First-principles data

CsKZn₂P₂ (P3̄m1, #164), on the lattice of CsKZn2As2
functional: HSE06
computed smallest direct gap: 1.300 eV

Cd6S2Se3Te (Cm), -0.8% biaxial strain in the (001) plane
functional: PBE0-1/3
computed smallest direct gap: 2.431 eV

LuTeF (P1̄, #2), on the lattice of InTeF
functional: rev-vdW-DF2
computed smallest direct gap: 2.134 eV

CI₃F (Pnma, #62), at 6 GPa
functional: B1WC
computed smallest direct gap: 2.728 eV